According to r²SCAN molecular dynamics, one impact of a neutral 25 eV Kr atom on initially clean Si(100)-p(2×2) buckled-dimer surface with F at a coverage of 13.5 × 10¹⁴ cm⁻² (polar angle 0°, aim 0.1 Å from highest Si, trajectory clearing an F at 0.8 Å above the top by 1.30 Å and an F at 0.6 Å above the top by 1.50 Å, T_slab = 0 K) (remark: the slab is thin for this impact; one trajectory, not a mean) has a residual kinetic energy of the retained atoms when the run ends at 554 fs of 5.02 eV, a potential energy change at the end of the simulation (554 fs) of 9.19 eV and a final energy loss to the surrounding solid through damping after 554 fs of 10.65 eV.